Computed values

Formula	Symmetry	System	Functional	Electron work function [eV]
Zr<sub>2</sub>AgIn	P4/mmm	(110) slab, 6.6 Å film	PBEsol	3.91
Ca<sub>2</sub>In<sub>3</sub>	Fdd2	(100) slab, 5.4 Å film	HSE06	3.39